Q: What does HSE06 hybrid DFT give for the Hᵢ defect in low quartz (silica) (charge 0, spin 1/2, about C2 symmetry, nucleus: H with 6 O at 2.31 to 2.42 Å and 2 Si at 2.47 Å, part of the defect and with the most spin) (remark: this charge is never the stable one)?
A: The isotropic ¹H HFCC a_iso is 1448 MHz, the ¹H anisotropic hyperfine constant b (A∥ = a + 2b) is 2.41 MHz, the atomic spin population (Voronoi partitioning) is 0.831 electrons, the integrated s spin density inside the atomic PAW sphere is 0.386 electrons and the net p-electron spin within the atom's projector augmented-wave sphere is 0.001 electrons.

Task: estimate the harmonic transition-state theory on rev-vdW-DF2 result for the bond scission of adsorbed CH₂C that gives CHC* and H* on ruthenium (101̄1) (remark: this method missed its lab check on barriers).
Answer: lg(k_fwd/s⁻¹) at 200 °C 10.2, lg(k_fwd/s⁻¹) at 300 °C 10.7, lg(k_fwd/s⁻¹) at 400 °C 11.1 and log10 of the site-normalized backward rate constant in s⁻¹ at unit coverages, 300 °C 6.9

Task: estimate the DFT (PBEsol) result for an anatase cell of 8 TiO₂ units with yttrium replacing 1 of the titanium atoms and 1 Li in the interstices (lowest-energy configuration found, relaxed to zero stress, space group P1, parent anatase axes with a ≤ b, single domain at 0 K and constant strain) (remark: the same calculation in r2SCAN+rVV10 missed its lab check; functionals give different space groups; the cell is polar, so this may be a frozen ferroelectric's response).
Answer: lowest eigenvalue of ε(0) 21.7, median eigenvalue of the static permittivity tensor εs 38.6 and maximum principal static relative permittivity 77.7

Task: estimate the DFT (PBEsol) result for Y/P co-doped tetragonal Hf₀.₅Zr₀.₅O₂ (P42/nmc) with 9.38% Y and 9.38% P on the cation sites (σ = 0, single SQS configuration, Hf₁₃Zr₁₃Y₃P₃O₆₄) (remark: the same calculation in r2SCAN+rVV10 missed its lab check; a more distorted form of the stress-free monoclinic phase is lower; the tetragonal cell is distorted, and is tetragonal only on average).
Answer: ΔE relative to the monoclinic phase -107.0 meV per formula unit

Q: What does rev-vdW-DF2//r²SCAN+rVV10 give for AlCl₃ on β-Si₃N₄(0001) (6.0 Cl/nm², 6.0 NH/nm²) (molecularly adsorbed at 0.67 per nm²) (remark: not checked against measurements; counts from the monomer, though the vapour can be largely dimers)?
A: The adsorption energy (negative if bound) is -0.42 eV.

Q: What does PBE0-D3(BJ) give for gaseous NbMeCl4?
A: The dipole moment μ is 1.21 D, the highest occupied molecular orbital (HOMO) energy is -8.77 eV, the calculated H-L gap is 4.98 eV, the E_ZPE is 107.4 kJ mol⁻¹, the S°_298 is 415 J/(mol K) and the harmonic frequency of the strongest IR band is 399 cm^-1.

Task: estimate the rev-vdW-DF2//r²SCAN+rVV10 result for an inhibitor layer of 1-hexyne (bound by BuCCH → C6H9* + ½ H2) on bare copper(111) (1.48 nm² of surface per supercell) (remark: r2SCAN+rVV10 missed its lab check on layers' densities and losses).
Answer: incremental reaction energy per molecule from 4 to 4.7 molecules per nm² -0.63 eV, incremental reaction energy per molecule from 4.7 to 5.4 molecules per nm² -0.85 eV, incremental reaction energy per molecule from 5.4 to 6.1 molecules per nm² -1.22 eV and incremental reaction energy per molecule from 6.1 to 6.7 molecules per nm² 1.15 eV

Q: What does r²SCAN molecular dynamics give for one impact of a neutral 12 eV H atom on bare Si(100), with buckled dimers (p(2×2)) (incident along the normal, aimed at a point 0.1 Å from the middle of the widest gap between the top atoms, on a line that passes 2.00 Å from Si 1.4 Å below the top and 0.10 Å from Si 2.7 Å below the top, slab at 0 K, depths below the host's highest atom, negative above it) (remark: one trajectory, not a mean)?
A: The change in potential energy ΔU at t = 0.2 fs is -0.17 eV, the change in potential energy ΔU at t = 1.5 fs is -0.23 eV, the change in potential energy ΔU at t = 2.8 fs is -0.37 eV, the change in potential energy ΔU at t = 4.1 fs is -0.58 eV, the change in potential energy ΔU at t = 5.4 fs is 3.80 eV and the change in potential energy ΔU at t = 6.4 fs is 11.25 eV.

Task: estimate the rev-vdW-DF2 result for AlH(CH₃)₂* dissociation to AlH(CH₃)* and CH₃* on Al–Ni-terminated NiAl(110) with an adlayer of 12.8 Al atoms nm⁻² (slab area 0.94 × 10⁻¹⁴ cm² per cell) (remark: this method puts whole depositions too far uphill; an adsorbed state may be short-lived; the surface itself rearranges).
Answer: reaction energy E_rxn, non-interacting separate adsorbates 0.04 eV

Task: estimate the PBEsol ΔSCF on r²SCAN+rVV10 geometries result for a surface Hf atom (bonded to 6 O, and to O of the adsorbate; 1.0 Å below the adsorbate-free surface's top heavy atom) beside reacted acetylacetone (enol) (split into C5H7O2 (on Hf) and H (on O)) on surface-hydroxylated m-HfO₂(001) (7.6 OH_br/nm²) (adsorbed at an areal density of 0.95/nm²) (remark: its lab check passed, but had no case like this; other products may be lower; less sure for a transition metal in a compound).
Answer: Hf 4f7/2 core-level shift with respect to the substrate line 0.28 eV

Task: estimate the ωB97M-V/C-PCM//B3LYP-D4 result for the aqueous cleavage of the Si-O bond of Si(C3H7)(OH)2-OSiH3 (a cluster model of a low-k film or a silane's monolayer) by water (helped by H3PO4) (3 further explicit waters, etchant at 1 mol/L, associative path) (remark: this method missed its lab check).
Answer: ΔG(separated reactants → reactant complex) at 25 °C 34.7 kJ mol⁻¹, Gibbs free energy of the first transition state (Si-O bond formation) relative to the separated reactants at 25 °C 88.6 kJ mol⁻¹, ΔG of the adduct intermediate with respect to the separate reactants at 25 °C 82.1 kJ mol⁻¹, Gibbs free energy of TS2 (Si–O bond cleavage with 2 H transfers) relative to the separated reactants at 25 °C 93.7 kJ mol⁻¹ and free energy of the product complex with respect to the isolated reactants at 25 °C 56.8 kJ mol⁻¹

Task: estimate the LC-ωPBE-D3(BJ)/SMD//B3LYP-D4 result for the aqueous cleavage of the Si-H bond of Si(SiH3)(PH2)(OH)-H (a cluster model of silicon with phosphorus) by HF (3 extra explicit H2O, [etchant] = 1 M, associative pathway) (remark: this method missed its lab check; in ωB97M-V/SMD it lies below a neighboring minimum, so is no barrier from that side).
Answer: free energy of TS1 with respect to the isolated reactants at 25 °C (Si–F formation with 2 H transfers) 55.5 kJ mol⁻¹